First-principles data

Compound; Space group; Case; Functional; Remark; Formation energy [eV]
Zr8N2O; C2/m; neutral V(Zr) defect (3-fold site), pure-element reservoirs, 33-atom supercell; PET-MAD-S 1.6 (machine-learned potential); -; 3.7
KRb2TeH; P4/mmm; neutral V(Te) defect, pure-element reservoirs, 40-atom supercell; vdW-DF-cx; doubtful: it includes the strain energy of another functional's geometry; 5.6